[r2SCAN] monoclinic ordered Ga0.5Al0.5P (P2/m): energy of formation = -0.39 eV per atom
[PBEsol] triclinic Ra3Sr3S2O4 (P-1) (remark: doubtful: the cell and its end members may not have kept one structure): energy of mixing from RaSrS2 and RaSrO2 in the R-3m structure = 96.95 meV/atom
[HSE06] Ga2PSb (Cm): energy of formation = -0.33 eV per atom
[r2SCAN] rhombohedral Y2CrN (R-3m), +1.5% biaxial strain in the (0001) plane: volume = 20.9 Å³ per atom
[evGW@r²SCAN] rhombohedral ZnAlAsSe (R3m): calculated smallest direct gap = 2.915 eV
[AM05] rhombohedral In5N2P2As (R3m): density of states within about 0.2 eV of the Fermi level = 0.087 states/eV per atom
[PET-OMat-S (machine-learned potential)] trigonal ordered Ga0.25Al0.75N (P3m1), at 10 GPa: volume = 10.4 Å³ per atom
[r2SCAN] Mo2TaNbC4 (Pmm2): energy of formation = -0.31 eV per atom
[SevenNet-0 (machine-learned potential)] orthorhombic CaO3 (Aea2), +0.5% biaxial strain in the (001) plane: energy relative to the unstrained cell = 0.185 meV/atom, mean in-plane stress, positive in tension = 0.457 GPa
[HSE06] tetragonal SrPtGe3 (I4mm) (remark: without LO-TO splitting): top optical phonon = 221 cm⁻¹
[PBE0] Rb2Li2CaZnSe4 (C222): calculated smallest direct gap = 3.988 eV
[HSE06] CsLiZrBr4Cl2 (C2): calculated band gap = 4.24 eV
[vdW-DF-cx] monoclinic Sc4PAsBi2 (P2/m): calculated band gap = 0.00 eV
[HISS] TiGe (P63/mmc): density of states within about 0.2 eV of the Fermi level = 0.243 states/eV per atom, mean Fermi velocity = 5.001 10⁵ m/s
[PET-OMAD-S (machine-learned potential)] trigonal YScCu2Ga2 (P-3m1): energy of formation = -0.55 eV per atom
[r2SCAN] Sc3In3Ga2N8 (P2/m), -1.2% biaxial strain in the (010) plane: energy relative to the unstrained cell = 4.391 meV/atom, mean in-plane stress, positive in tension = -5.241 GPa
[PBEsol] ZrTaAlC (P-3m1): resistivity at 300 K = 30.1 μΩ cm
[CHGNet 0.3.0 (machine-learned potential)] orthorhombic MgCr2O5 (Cmcm): volume = 13.2 Å³ per atom
[r²SCAN+D3(BJ)-ATM] rhombohedral HgIn4As4O (R3m): calculated band gap = 0.00 eV
[BEEF-vdW] tetragonal ordered MgS0.2Se0.8 (I4/mmm): volume = 20.5 Å³ per atom
[MACE-MPA-0 (machine-learned potential)] Sc2PBi (P63/mmc), at 1.5 GPa: volume = 22.0 Å³ per atom
[WC] rhombohedral CaSnSe2 (R-3m) (remark: doubtful: it includes the strain energy of another functional's geometry): energy of formation = -1.20 eV per atom
[PET-MAD-S 1.6 (machine-learned potential)] Ba2Br5 (Ibam): volume = 32.9 Å³ per atom
[HISS] orthorhombic Ta2CuRuNi2Ga2 (C222) (remark: without LO-TO splitting): top optical phonon = 253 cm⁻¹